PET-MAD-S 1.6+D3(BJ) (machine-learned potential) gives CsRbH4N2 (space group Pm) a cell volume per atom of 15.9 A^3/atom.
DFT (r2SCAN) gives Ba2ZnF6 (space group P-3m1, trigonal) a cell volume per atom of 14.5 A^3/atom.
BEEF-vdW predicts that Ca2ScWO6 (space group C2/m, monoclinic) has a cell volume per atom of 12.6 A^3/atom.
PET-MAD-S 1.6 (machine-learned potential) predicts that MgScPt2Ga2 (space group P-3m1, trigonal) has a cell volume per atom of 16.6 A^3/atom.